Calculated properties

NbCaB4, (11-20)-cut slab, ≈8 Å thick, Ca → Ba substitution at the outermost Ca sites; optB88-vdW; work function Φ 2.7 eV
SnNiSc in Pnma, (100) surface plane, 6.6 Å slab; HSE12; work function Φ 4.1 eV
NbWMo3 in I4mm, (110) surface, 6.7 Å film; r2SCAN+SOC; work function Φ 4.7 eV
SnZrSe4, Sc_Zr in a sheet, 1 of 4 replaced; LDA; work function Φ 6.3 eV
MoNbSe4 in C2/m, atomically thin sheet, number of layers: 1; rVV10; work function Φ 5.6 eV
Nb, (111)-cut slab, ≈11 Å thick, Nb → W substitution at the outermost Nb sites; LDA; work function Φ 5.2 eV
NiMgSi in P4/nmm, (100) surface plane, 9.6 Å slab; WC; work function Φ 4.1 eV
MnSnSe4 in P2/m, sheet, 3 layers; PBEsol+SOC; work function Φ 5.6 eV
BiGaPd2Ti2 in I-42d, (110) surface plane, 8.6 Å slab; optB88-vdW; work function Φ 4.1 eV
alpha-TiCl3 in R-3, atomically thin sheet, 2L; rev-vdW-DF2; work function Φ 5.4 eV
Au4HfSc, (010)-cut slab, ~9 Å thick ({100} of the parent tetragonal lattice); PBEsol; work function Φ 4.2 eV
Zr2InAl in P4/mmm, (110) surface, 4.3 Å film; r2SCAN+rVV10; work function Φ 3.8 eV
Sc5SeS5 in C2/m, (100) surface, 10.9 Å film; PBEsol; work function Φ 3.6 eV
MoV2Ti, (110)-cut slab, ≈9 Å thick, Ti → Ta substitution at the outermost Ti sites; PBEsol; work function Φ 4.8 eV
IrNi3Se8 in P-3m1, sheet, 3 layers; PBEsol; work function Φ 5.0 eV
ScTe in P4/nmm, (110) surface plane, 14.1 Å slab; HSE06; work function Φ 3.4 eV